First-principles data

ThMnSbN (P4/nmm), temperature: 300 by r2SCAN (remark: without scattering by spins) → lattice thermal conductivity along the most conductive direction at room temperature (BTE, r2SCAN) 10.56 W/m·K, isotopically pure average lattice thermal conductivity at room temperature (r2SCAN, BTE) 7.94 W/m·K, lattice thermal conductivity κa at room temperature from r2SCAN BTE calculations 10.56 W/m·K, κL along b at room temperature (r2SCAN, phonon BTE) 10.56 W/m·K, c-axis lattice thermal conductivity at room temperature from the Boltzmann transport equation with r2SCAN 2.62 W/m·K
Ba2MgTe3 (Pnma) by r2SCAN → E_form -1.76 eV per atom
Rb2ErGaF6 (Fm-3m) by HSE06 (remark: 4f levels left out) → calculated smallest direct gap 5.12 eV
Cs6K4Pd3Pt2C10 (P1) by r2SCAN → bulk modulus 35 GPa
SrGaAsTe (Cmc2_1) by r2SCAN → calculated smallest direct gap 0.62 eV
Ba3MgTe2S3 (P6_3/m), temperature: 600, bands: hse06, doping: 19 by Boltzmann transport at a constant relaxation time (r2SCAN's bands fitted to HSE06's, with spin-orbit coupling) → thermopower at n = 10¹⁹ cm⁻³ and T = 600 K within the constant scattering time approximation -425 uV/K, conductivity effective mass m*c for 10¹⁹ cm⁻³ n-type doping at 600 K 0.16 m₀, Nv*K* for 10¹⁹ electrons/cm³ at T = 600 K 24.4, n-type PF_max (600 K, τ = 10 fs) 89.6 μW/(cm K²), (S²σ)_max for electron doping along the highest-PF axis (CRTA, τ = 10 fs, T = 600 K) 268.7 μW/(cm K²), thermoelectric power factor (PF) anisotropy ratio, best/worst axis, with electron doping optimized for the best axis (T = 600 K) 1000
ZrIrSb (F-43m) by HSEsol → net spin moment 0.00 μB per atom
BaSe3 (P-42_1m), temperature: 600, bands: hse06, carriers: electrons, doping: 19 by strained cells' levels (r2SCAN, without spin-orbit coupling) → deformation potential constant E1 for electrons 0.5 eV